Simulation summary

* ruthenium (Ru) (space group P6₃/mmc), solute element Co at the (0001)-oriented free surface, unreconstructed, with the B step (close-packed, with a triangular microfacet), on the vicinal (01-19) surface with terraces 10.5 Å wide on average, between A and B steps in turn, one Co per 8.1 Å of step, with Co in place of a top-layer Ru atom at the step's foot: DFT-PBEsol (remark: converged only to about 0.04 eV) ΔΦ relative to the clean surface 0.02 eV
* copper (Cu) (space group Fm3̄m), atomic B adsorbate on the (100)-oriented surface, unreconstructed, with the step along [011], on the vicinal (9 -1 1) surface with terraces 11.4 Å wide, one B per 7.6 Å of step, with B in the terrace's middle, bonded to 4 Cu of the terrace and 1 Cu beneath the surface: DFT-PBEsol (remark: converged only to about 0.04 eV) ΔΦ relative to the clean surface 0.15 eV